Calculated properties

1. BaAg2GeSe2S2 (space group Fmm2): revTPSS (remark: doubtful: it includes the strain energy of another functional's geometry) energy of mixing from BaAg2GeS4 and BaAg2GeSe4 in the I-42m structure 6.127 meV/atom
2. monoclinic BaAg2GeSe3S (space group Cm, #8): SevenNet-l3i5 (machine-learned potential) (remark: doubtful: the cell and its end members may not have kept one structure) energy of mixing from BaAg2GeS4 and BaAg2GeSe4 in the I-42m structure 4.027 meV/atom